orthorhombic Ti$_2$Ru (Cmcm); PBEsol; density of states N(E) averaged over approximately E$_F$ ± 0.2 eV 0.792 states/eV per atom
tetragonal Ir$_3$Co$_4$Pt (P4mm); PBEsol; density of states N(E) averaged over approximately E$_F$ ± 0.2 eV 1.250 states/eV per atom; electron spin polarization in an energy window around E$_F$ -15.33 %; modulus of rigidity (Hill average) 151.7 GPa; VRH Young's modulus 387.3 GPa; c$_{11}$ 538.6 GPa; c$_{12}$ 137.7 GPa
tetragonal In$_2$SbSe(110) surface (P4/mmm), film 14.8 angstroms in thickness; r²SCAN; density of states N(E) averaged over approximately E$_F$ ± 0.2 eV 0.260 states/eV per atom
tetragonal CoPdNi$_2$ (P4/mmm); PBEsol; density of states N(E) averaged over approximately E$_F$ ± 0.2 eV 1.070 states/eV per atom; mean Fermi velocity ⟨v$_F$⟩ 3.189 10⁵ m/s; electron spin polarization in an energy window around E$_F$ -64.34 %; modulus of rigidity (Hill average) 97.66 GPa; VRH Young's modulus 255.7 GPa; c$_{11}$ 387.2 GPa
tetragonal Nb$_2$MoZn(110) surface (P4/mmm), film 6.9 angstroms in thickness; TASK; density of states N(E) averaged over approximately E$_F$ ± 0.2 eV 0.783 states/eV per atom
monoclinic Pd$_8$Zn$_2$Sb(110) surface (C2/m), film 7.7 angstroms in thickness; PBEsol; density of states N(E) averaged over approximately E$_F$ ± 0.2 eV 0.475 states/eV per atom
Ru$_4$Ni$_3$, thin (100)-oriented layer, t$_{film}$ ≈ 8 Å, surface ∥ parent {221}_cubic, outermost Ru → Ir; optB86b-vdW; density of states N(E) averaged over approximately E$_F$ ± 0.2 eV 1.442 states/eV per atom
CmPd$_3$, thin (111)-oriented layer, t ≈ 7 Å, Zr replacing the outermost Cm atoms; PBEsol; density of states N(E) averaged over approximately E$_F$ ± 0.2 eV 0.506 states/eV per atom; electron spin polarization in an energy window around E$_F$ 1.67 %; largest local spin magnetic moment μ$_{spin}$ 6.555 μ_B